r2SCAN+rVV10 run on intermetallic CaGaBi2 in P4/nmm, tetragonal finished: theoretical energy gap = 0.00 eV
r²SCAN run on zircon-type europium vanadate finished: avg. Bader charge (Eu) = 2.21 e, avg. Bader charge (V) = 2.26 e, avg. Bader charge (O) = -1.12 e
r2SCAN+rVV10 run on (benzene)tricarbonylchromium (C9H6CrO3) in P21/m, monoclinic finished: single-crystal elastic constant C46 = -0.5 GPa
r2SCAN+rVV10 run on C17H14O3S2 in P-1, triclinic finished: ΔE_hull = 215 meV/atom, cohesive energy per atom = 5.08 eV atom⁻¹, theoretical density = 1.55 g cm⁻³
r2SCAN+rVV10 run on C12H2Cl2N8O14 in P21/c, monoclinic finished: hydrogen electric field gradient (Vzz) = 2.64 ×10²¹ V/m², electric field gradient asymmetry η at the hydrogen nucleus = 0.18, size of the H NMR quadrupolar coupling CQ = 0.183 MHz, H NQR frequency ν_NQR (highest line) = 0.145 MHz, chlorine electric field gradient (Vzz) = 39.2 ×10²¹ V/m², electric field gradient asymmetry η at the chlorine nucleus = 0.22
r²SCAN run on Na2Mg(SeO4)2·2H2O in P-1, triclinic finished: average Bader volume of Na = 8.7 Å³, average Bader volume of Mg = 4.7 Å³, average Bader volume of H = 1.5 Å³, average Bader volume of Se = 8.2 Å³, average Bader volume of O = 16.1 Å³
r²SCAN run on barium europium protactinium oxide (Ba2EuPaO6) in P21/c, monoclinic finished: theoretical energy gap = 0.58 eV
r²SCAN run on Ti4NiZn5 in P4/mmm finished: ρλ product along the least favorable axis = 25.2 ×10⁻¹⁶ Ω m², charge-current spin polarization Pj = 3 %
r²SCAN run on niobium vanadium sulfide (NbVS2) in Pnma, orthorhombic finished: avg. Bader charge (Nb) = 1.30 e, avg. Bader charge (V) = 1.18 e, avg. Bader charge (S) = -1.24 e
r²SCAN run on barium copper titanium selenide (BaCuTiSe3) in Cmcm, orthorhombic finished: ΔE_hull = 49 meV/atom, cohesive energy per atom = 4.46 eV atom⁻¹, theoretical density = 5.77 g cm⁻³
HSE06 run on rubidium lithium protactinium sulfide (RbLiPaS3) in P21/m, monoclinic finished: theoretical energy gap = 2.13 eV
r²SCAN run on Ga2Al2GeO8 in C2/m finished: ΔEf = -2.48 eV atom⁻¹
r²SCAN run on intermetallic HfAgZn in P4/nmm, tetragonal finished: elastic shear modulus = 45.1 GPa, modulus of elasticity = 119 GPa, Poisson ratio (ν) = 0.32, theoretical density = 11 g cm⁻³, B = 112 GPa, universal anisotropy = 2.1
r²SCAN run on intermetallic Mg2Ag6Ga in P42/mnm, tetragonal finished: real part of the dielectric function at 633 nm = -16, imaginary part of the relative permittivity at 633 nm = 12
r²SCAN run on Ge2PSe3Y6 in C2/m, monoclinic finished: plasma energy = 3.13 eV, vF,rms = 7.16 ×10⁵ m/s, ρ0λ product = 37.1 ×10⁻¹⁶ Ω m², ωp,min = 2.65 eV, maximum plasma frequency = 3.46 eV, ρλ product along the best axis = 31.6 ×10⁻¹⁶ Ω m²
r2SCAN+rVV10 run on InZr2S4 in P2/m finished: cell volume per atom = 25.1 Å³ per atom
r²SCAN run on lanthanum palladium antimonide (La2Pd2Sb) in P4/mbm, tetragonal finished: avg. Bader charge (La) = 1.48 e, avg. Bader charge (Pd) = -1.02 e, avg. Bader charge (Sb) = -0.92 e
HSE06 run on NaUF6 in Fm-3m finished: theoretical minimum direct band gap = 4.35 eV
r²SCAN run on WFeRhPt in I-4m2 finished: incompressibility = 272 GPa
r²SCAN run on LaRuGa in P4/nmm finished: per-atom electron population of the occupied Ga(4s) states = 1.2, Ga 4s-band center vs. EF (occupied states) = -6.57 eV, per-atom electron population of the occupied Ga(4p) states = 2.0, Ga 4p-band center vs. EF (occupied states) = -2.33 eV
r²SCAN run on intermetallic Mg6PtAu2 in P-62m, hexagonal finished: per-atom electron population of the occupied Pt(5d) states = 9.6, Pt 5d-band center vs. EF (occupied states) = -3.49 eV, per-atom electron population of the occupied Au(5d) states = 9.8, Au 5d-band center vs. EF (occupied states) = -5.13 eV
r2SCAN + SOC run on F2Li2O5V2 in Cc, monoclinic finished: magnitude of the valence-band spin splitting = 6 meV, conduction-band spin splitting Δc = 14 meV
r2SCAN+U run on potassium calcium cobalt fluoride (K2CaCoF6) in P2/m, monoclinic finished: Co–F nearest-neighbor distance = 2.01 angstrom, Ca–F nearest-neighbor distance = 2.14 angstrom, K–F nearest-neighbor distance = 2.98 angstrom
r2SCAN+U run on MnO12P4 in P21/c, monoclinic finished: ΔE_hull = 41 meV/atom, theoretical density = 3.02 g cm⁻³
r²SCAN run on Ba2NiRhSn4 in Amm2 finished: cell volume per atom = 26.4 Å³ per atom
HSE06 run on ordered Na1.5Li0.5USe3 in C2/m, monoclinic finished: theoretical minimum direct band gap = 2.26 eV
r²SCAN run on C2Hf4SSn in P-6m2, hexagonal finished: ΔEf = -1.16 eV atom⁻¹
r²SCAN run on intermetallic YIrGa4Al in P4/mmm, tetragonal finished: Fermi-level density of states g(EF) in the presence of SOC = 0.26 per eV per atom
r²SCAN run on intermetallic ScFeGa in Amm2, orthorhombic finished: cell volume per atom = 15.8 Å³ per atom
r²SCAN run on CsFH3O4P in Pbca, orthorhombic finished: electron effective mass mn* (density of states) = 0.51 m₀, electron effective density of states (Nc) at 300 K = 9.1e+18 cm⁻³, CB1–CB2 separation = 0.59 eV, valence-band hole effective mass = 41 m₀, m*_DOS,h = 24 m₀, effective density of states for holes at T = 300 K = 2.9e+21 cm⁻³
r2SCAN+rVV10 run on francium calcium iodide (FrCaI3) in P63/mmc, hexagonal finished: ΔEf = -1.82 eV atom⁻¹
r²SCAN run on ordered Ba1.5Sr0.5PN3 in P-3m1, trigonal finished: m* of holes parallel to the (001) plane = 0.71 m₀, effective mass of holes in the c direction = 10 m₀